Formula, Theory, Result
Ru3Pt layer on the (0001) face of osmium held at 50 °C and 1000 Pa, VASP (RPBE), lowest swap energy with the first subsurface layer 0.28 eV; activation energy for O + H 1.33 eV; energy barrier for the OH + H reaction 1.10 eV; log10(time to clean [s]) 6.79
Pt(111) at 50 °C and 100 Pa, RPBE, lowest swap energy with the first subsurface layer 0.00 eV; energy barrier for the OH + H reaction 0.24 eV
"Rh3Sn/Rh(111) at −1% strain, 180 °C, 100 Pa", VASP (RPBE), lowest swap energy with the first subsurface layer 0.82 eV; activation energy for O + H 1.15 eV; log10(time to clean [s]) 0.42
"Pt/Rh(111) at −2% strain, 150 °C, 10000 Pa", RPBE, lowest swap energy with the first subsurface layer 0.46 eV; activation energy for O + H 0.78 eV; energy barrier for the OH + H reaction 0.21 eV
Os/Ru(0001) under −1% strain at 50 °C and 5 Pa, RPBE, lowest swap energy with the first subsurface layer -0.10 eV; activation energy for O + H 1.63 eV; energy barrier for the OH + H reaction 0.71 eV
Pt/Ru(0001) at 175 °C and 1000 Pa, VASP (RPBE), lowest swap energy with the first subsurface layer 0.61 eV; activation energy for O + H 0.96 eV; energy barrier for the OH + H reaction 0.60 eV; log10(time to clean [s]) -0.83
Pt-terminated Pt/Pd bilayer on Au(111) with an imposed strain of −2% at T = 300 °C and P = 100 Pa, our DFT code (PBE), lowest swap energy with the first subsurface layer 0.12 eV; activation energy for O + H 1.30 eV; energy barrier for the OH + H reaction 0.45 eV; log10(time to clean [s]) -2.08
"Os(0001) at +0.5% strain, 25 °C, 100 Pa", RPBE, lowest swap energy with the first subsurface layer 0.00 eV; activation energy for O + H 1.68 eV; energy barrier for the OH + H reaction 0.82 eV
Ag3Pd layer on the (111) face of palladium held at 180 °C and 10000 Pa, our DFT code (PBE), lowest swap energy with the first subsurface layer 0.13 eV; activation energy for O + H 0.75 eV; energy barrier for the OH + H reaction 0.75 eV; log10(time to clean [s]) -3.39
Au3Ag layer on the (111) face of gold held at 300 °C and 100 Pa, our DFT code (PBE), lowest swap energy with the first subsurface layer -0.19 eV; activation energy for O + H 0.77 eV; energy barrier for the OH + H reaction 0.39 eV
"Pt3Sn/Ir(111) at +1.5% strain, 110 °C", our DFT code (PBE), lowest swap energy with the first subsurface layer 0.73 eV; adsorbate–substrate stretch frequency of on-top CO 481 cm⁻¹; C–O stretch frequency of on-top CO 2063 cm⁻¹
"copper (111) facet at a temperature of 150 °C, a pressure of 100 Pa and a strain of −1%", our DFT code (PBE), lowest swap energy with the first subsurface layer 0.00 eV; activation energy for O + H 1.10 eV; log10(time to clean [s]) 0.80
"Rh3Cu/Ru(0001), 160 °C, 10 Pa", RPBE, lowest swap energy with the first subsurface layer 0.63 eV; activation energy for O + H 1.38 eV; energy barrier for the OH + H reaction 0.97 eV
Rh3Au on Re/Ir(111) at 110 °C and −1.5% strain, RPBE, lowest swap energy with the first subsurface layer 0.96 eV
Cu/Ru(0001) at 160 °C and 100 Pa, RPBE, lowest swap energy with the first subsurface layer 1.46 eV; activation energy for O + H 1.18 eV
"rhodium (111) facet at a temperature of 150 °C, a pressure of 10000 Pa and a strain of −2%", VASP (RPBE), lowest swap energy with the first subsurface layer 0.00 eV; activation energy for O + H 1.26 eV; energy barrier for the OH + H reaction 0.88 eV; log10(time to clean [s]) 1.37